Computed values

With r²SCAN, we obtain for Sr4RuNbO8 (Cmmm) an avg. spin mag. moment per Ru (own + induced) of 1 μ_B.
With r2SCAN+rVV10, we obtain for dichlorobis(hydrazine)manganese(II) (C2/m) an avg. spin mag. moment per Mn (own + induced) of 5 μ_B.
With r²SCAN, we obtain for Sr₅AgO₆ (C2/m) an avg. spin mag. moment per Ag (own + induced) of 1 μ_B.
Calculations on Li₃MnRhO₆ (C2) with r2SCAN+U yield an avg. spin mag. moment per Mn (own + induced) of 3 μ_B and an avg. spin mag. moment per Rh (own + induced) of 2 μ_B.
Calculations on VNi₆Ge (P4/mmm) with r²SCAN yield an avg. spin mag. moment per V (own + induced) of 0.19 μ_B.
Calculations on Na₃SrEu₂Sb₂As (Amm2) with r2SCAN+U yield an avg. spin mag. moment per Eu (own + induced) of 6.98 μ_B.
With r²SCAN, we obtain for KAg₂MoBr₈ (P1̄) an avg. spin mag. moment per Mo (own + induced) of 2.1 μ_B.
Calculations on LiTlMn2Cl6 (C2/c) with r2SCAN+U+rVV10 yield an avg. spin mag. moment per Mn (own + induced) of 5 μ_B.
With r2SCAN+U, we obtain for Zn₃Fe₂(SeO₃)₆ (P2₁/c) an avg. spin mag. moment per Fe (own + induced) of 5 μ_B.
Calculations on BaRuIrO₆ (P312) with r²SCAN yield an avg. spin mag. moment per Ru (own + induced) of 2.14 μ_B and an avg. spin mag. moment per Ir (own + induced) of 1.15 μ_B.
Calculations on PrFeGe₃ (I4mm) with r²SCAN yield an avg. spin mag. moment per Fe (own + induced) of 1.06 μ_B.
Calculations on BaMnMo₂O₈ (R3̄) with r2SCAN+U yield an avg. spin mag. moment per Mn (own + induced) of 5 μ_B.